Calculated properties

Crystal  System  Method  Remark  Initial-state Zn 1s binding-energy shift (relative to its element's mean in the defect-free film) [eV]  Initial-state Zn 1s binding-energy shift (relative to the same atom without the defect) [eV]
a-InGaZnO4 at a low density of 5.24 g/cm³  Zn atom (bonded to 3 O; to 4 O without the defect; 3.29 Å from the defect) at interstitial H (charge -1; as H on metal; nearest metals In at 1.9 Å, In at 2.1 Å, Ga at 3.1 Å, Zn at 3.3 Å and Zn at 3.5 Å)  r2SCAN  not checked against measurements; a learned potential made the glass; usually not the lowest form at this charge; without the cell's charged background, about 0.2 eV higher per unit of positive charge; with the core hole its sign may differ  0.06  0.17